r²SCAN+U predicts that BaNp2F11 in Ima2, #46 has a minimum Np–F interatomic distance of 2.07 Å and a minimum Ba–F interatomic distance of 2.59 Å.
r²SCAN+rVV10 shifted to the HSE06 gap predicts that Rb3Mg2Br2Cl5 in I4/mmm, #139 has a refractive index extrapolated to infinite wavelength of 1.69, a high-frequency dielectric constant ε∞ of 2.84, a refractive index n (λ = 589 nm) of 1.71, a Δn(λ → ∞) of 0.009, a 589 nm birefringence of 0.010 and a Vd of 46.
r²SCAN shifted to the HSE06 gap gives RbInH4 in I41/a, #88 an ordinary index no at 589 nm (E ⊥ c) of 1.72 and a n (E ∥ c, λ = 589 nm) of 1.71.
r²SCAN gives Ti2FeCu in Fm-3m, #225 a minimum Ti–Cu interatomic distance of 2.62 Å and a minimum Ti–Fe interatomic distance of 2.62 Å.